According to HSE06 hybrid DFT, an Al vacancy paired with a N-for-O substitution in theta-Al2O3 (charge -1, spin 1/2, on the Al site with 4 O at a mean 1.77 Å and the O site with 3 Al at a mean 1.79 Å, about C1 symmetry, nucleus: O with 3 Al at 1.76 to 1.89 Å, 3.12 Å from the atom with the most spin) (remark: this charge is never the stable one) has a p-orbital spin population in the atom's PAW sphere of 0.011 electrons. At the HSE06 hybrid DFT level, an Y-for-Ge substitution in α-quartz GeO2 (charge +1, spin 1, about C1 symmetry, nucleus: O with 2 Ge at 1.75 to 1.76 Å, 5.36 Å from the atom with the most spin) (remark: a lower, rearranged state exists; the ground state is unsure) shows a p-orbital spin population in the atom's PAW sphere of 0.022 electrons.